[rev-vdW-DF2] GaB3N3P (space group Pmm2), pressure: 2 GPa: lattice constant a = 2.806 Å, lattice constant b = 6.276 Å, lattice constant c = 5.060 Å, density = 3.264 g/cm³, mean distance to the nearest neighbour = 1.549 Å